Simulation summary

At the DFT-PBEsol level, the band of the symmetric C-H stretch of CH3 bonded to O (3 modes per cell) at the reacting site before the step O-Hf(OMe)3* + H2O → O-Hf(OH)(OMe)2* + MeOH (earlier: Hf(OMe)4 monomer binds at O-H and loses OMe as MeOH) on α-cristobalite SiO<sub>2</sub>(101) with a single-silanol density of 4.9 nm⁻² (simulation cell of 1.6 nm²) shows a mean bond distance of the stretching bonds of 1.106 Å. At the r2SCAN+rVV10 level, the band of the symmetric Si-N stretch of N bonded to Hf and two Si (mixed with the Si-N stretch of NH bonded to Hf and Si; one mode per cell) at the reacting site after the step N-H* + N-Hf(NH2)3* → (N)2Hf(NH2)2* + NH3 (earlier: HfCl4 binds at N-H and loses Cl as HCl, then NH3 replaces the grafted group's Cl with NH2, releasing HCl (three times)) on NH<sub>2</sub>/NH-terminated β-Si<sub>3</sub>N<sub>4</sub>(0001) (6.0 NH<sub>2</sub> nm⁻², 6.0 NH nm⁻²) (simulation cell of 1.5 nm²) (remark: the product may have lower forms) shows a mean bond distance of the stretching bonds of 1.674 Å, a bond-projected interatomic force constant in Cartesian coordinates of 23.4 eV/Å² and a fraction of the band's vibrational character from the assigned motion of 33 %.